Computed values

r2SCAN predicts that SiO2 in P3121 (α-quartz structure, in uniaxial strain normal to (10-10), lateral lattice held) has a smallest Christoffel matrix eigenvalue ρv² over all directions at 36% tensile strain of 12.8 GPa. r2SCAN predicts that tantalum in Im-3m (compression ∥ [111], all other σij = 0) has an effective elastic modulus of the slowest sound wave at a compressive strain of 8% of 33.3 GPa. r2SCAN predicts that titanium disilicide in Fddd (C54 structure, axes b < a < c, in compression along [010], other stresses relaxed) has an effective elastic modulus of the slowest sound wave at a compressive strain of 8% of 83.9 GPa and an effective elastic modulus of the slowest sound wave at a compressive strain of 12% of 65.6 GPa. r2SCAN predicts that cobalt disilicide in Fm-3m (fluorite structure, equibiaxial tensile strain in the (110) plane, relaxed along the plane normal) (remark: past the first instability in r2SCAN) has a smallest elastic wave modulus when biaxially strained by 6% of 16.5 GPa, a smallest elastic wave modulus when biaxially strained by 8% of 30.8 GPa and a smallest elastic wave modulus when biaxially strained by 13.5% of -17.8 GPa.